Calculated properties

orthorhombic SrTa₂O₆ (100) with a cubic ScAs (100) overlayer; r2SCAN+rVV10; shortest interfacial contact distance: 2.16 angstrom; interface dipole barrier: 1.06 eV
rhombohedral MgPSe₃ (0001) with a monoclinic Pt₃Si (111̄) overlayer; r2SCAN+rVV10; shortest interfacial contact distance: 2.30 angstrom; interface dipole barrier: 0.20 eV
tetragonal Cu₂HgSiTe₄ (001) with an orthorhombic WP₂ (010) overlayer; r2SCAN+rVV10; shortest interfacial contact distance: 2.23 angstrom; interface dipole barrier: 0.65 eV
Mo (110) deposited on Hf-terminated HfB₂ (0001) (aluminium diboride type); r2SCAN+rVV10; work of separation W_sep: 4.95 J/m^2; interfacial work of adhesion (bounded above by 2γ of the metal): 4.95 J/m^2; equilibrium wetting angle θ_eq: 62 deg; interfacial spacing d: 2.53 angstrom
rhombohedral CaPdF₆ (123̄2) on top of cubic GaN (110); r2SCAN+rVV10 with HSE06 band edges; band offset VBM(CaPdF₆) − VBM(GaN): -2.79 eV; band offset CBM(CaPdF₆) − CBM(GaN): -1.36 eV
PtTeSe/WSi₂N₄ bilayer; r2SCAN+rVV10 with HSE06 band edges (remark: this method failed a lab check: barrier for holes); band offset VBM(WSi₂N₄) − VBM(PtTeSe): -0.089 eV
monoclinic MoTe₂ (001) with a tetragonal Mo₂N (001) overlayer; r2SCAN+rVV10; work of separation W_sep: 1.49 J/m^2; shortest interfacial contact distance: 2.67 angstrom; interfacial contact potential: -1.17 eV
cubic InAs (110) on top of cubic ZnTe (110); r2SCAN+rVV10 with dielectric-dependent hybrid r2SCAN band edges (remark: this method missed its lab check); band offset CBM(InAs) − CBM(ZnTe): -1.76 eV